Calculated properties

Crystal	Symmetry	Method	Result
Pt5RhV2	Pbam, No. 55	r²SCAN	V spin moment magnitude (with SOC) 1.56 μ_B; Rh spin moment magnitude (with SOC) 0.51 μ_B; Pt spin moment magnitude (with SOC) 0.15 μ_B; total ms (with SOC) 2.08 μB per formula unit
CuFePt3	C2/c, No. 15	r²SCAN	Fe spin moment magnitude (with SOC) 3.41 μ_B; total ms (with SOC) 4.05 μB per formula unit
Br4Cs2O2Pu	P2_1/c, No. 14	r2SCAN+U	Pu spin moment magnitude (with SOC) 1.51 μ_B; total ms (with SOC) 1.86 μB per formula unit
F4MnSn	I4_1md, No. 109	r2SCAN+U	Mn spin moment magnitude (with SOC) 4.26 μ_B
Mn2Pt8Ti	C2/m, No. 12	r²SCAN	Mn spin moment magnitude (with SOC) 3.98 μ_B
Br2CoO3TeZn	Pccn, No. 56	r2SCAN+U+rVV10	Co spin moment magnitude (with SOC) 2.55 μ_B
Nb2Te3Se	P-6m2	r2SCAN+rVV10	Nb spin moment magnitude (with SOC) 0.52 μ_B; total ms (with SOC) 1.52 μB per formula unit
MnAuPaO6	P42nm	r2SCAN+U	Mn spin moment magnitude (with SOC) 2.74 μ_B
F10KYb3	Fm-3m, No. 225	r²SCAN	Yb spin moment magnitude (with SOC) 0.89 μ_B; total ms (with SOC) 2.75 μB per formula unit
EuF7Hf	P2_1, No. 4	r²SCAN	Eu spin moment magnitude (with SOC) 5.84 μ_B; total ms (with SOC) 5.98 μB per formula unit
Ir4Ni	I4/m, No. 87	r²SCAN	Ni spin moment magnitude (with SOC) 0.57 μ_B; total ms (with SOC) 0.94 μB per formula unit
FeH8PuZn2	P-3m1, No. 164	r²SCAN	Pu spin moment magnitude (with SOC) 4.57 μ_B; Fe spin moment magnitude (with SOC) 0.37 μ_B; total ms (with SOC) 5.83 μB per formula unit
AlLa6Sn	P4/mmm, No. 123	r²SCAN	La spin moment magnitude (with SOC) 0.28 μ_B; total ms (with SOC) 2.65 μB per formula unit
Au3Ni8Zr	R3m, No. 160	r²SCAN	Ni spin moment magnitude (with SOC) 0.42 μ_B; total ms (with SOC) 2.93 μB per formula unit
Cr4F12W	I4/mmm, No. 139	r2SCAN+U	Cr spin moment magnitude (with SOC) 3.09 μ_B; W spin moment magnitude (with SOC) 1.12 μ_B; total ms (with SOC) 17.97 μB per formula unit
NaCd2OsO6	P21/c	r²SCAN	Os spin moment magnitude (with SOC) 0.33 μ_B
CrFeIr6	P4/mmm	r²SCAN	Cr spin moment magnitude (with SOC) 2.25 μ_B; Fe spin moment magnitude (with SOC) 3.21 μ_B; Ir spin moment magnitude (with SOC) 0.26 μ_B; total ms (with SOC) 2.30 μB per formula unit
TiNbRhAu	P4mm	r²SCAN	Ti spin moment magnitude (with SOC) 0.47 μ_B; total ms (with SOC) 0.60 μB per formula unit
stannite copper manganese tin selenide	-	r²SCAN	Mn spin moment magnitude (with SOC) 4.26 μ_B
HSe2U	R3m, No. 160	r2SCAN+rVV10	U spin moment magnitude (with SOC) 0.89 μ_B
CrHf2Si2	C2/m, No. 12	r²SCAN	Cr spin moment magnitude (with SOC) 2.33 μ_B
IrPd8Pt2	C2/m	r²SCAN	Ir spin moment magnitude (with SOC) 0.41 μ_B; Pd spin moment magnitude (with SOC) 0.13 μ_B; Pt spin moment magnitude (with SOC) 0.14 μ_B; total ms (with SOC) 1.63 μB per formula unit
Rb2PtRh2S4	Fmmm	r²SCAN	Rh spin moment magnitude (with SOC) 0.66 μ_B
Yb6Cl13	C2/c	r²SCAN	Yb spin moment magnitude (with SOC) 0.08 μ_B; total ms (with SOC) 0.49 μB per formula unit
B7Co3IO13	R3c, No. 161	r2SCAN+U	Co spin moment magnitude (with SOC) 2.58 μ_B
AcClO4Ru	C2/m, No. 12	r²SCAN	Ru spin moment magnitude (with SOC) 0.76 μ_B; O spin moment magnitude (with SOC) 0.17 μ_B
O8PaPuV2	P1, No. 1	r²SCAN	Pu spin moment magnitude (with SOC) 3.57 μ_B; total ms (with SOC) 6.84 μB per formula unit
CoNi6Sn	P-6m2, No. 187	r²SCAN	Co spin moment magnitude (with SOC) 2.18 μ_B; Ni spin moment magnitude (with SOC) 0.56 μ_B; total ms (with SOC) 5.08 μB per formula unit
HfO6ScW	P4_2nm, No. 102	r2SCAN+U	W spin moment magnitude (with SOC) 0.44 μ_B
K4MnNp3O12	Im-3m, No. 229	r²SCAN	Mn spin moment magnitude (with SOC) 4.21 μ_B; Np spin moment magnitude (with SOC) 0.98 μ_B
Br6Fr2Tc	Fm-3m, No. 225	r2SCAN+rVV10	Tc spin moment magnitude (with SOC) 2.20 μ_B
Tl2SrNpF8	Pmmm	r2SCAN+U	Np spin moment magnitude (with SOC) 2.50 μ_B; total ms (with SOC) 2.88 μB per formula unit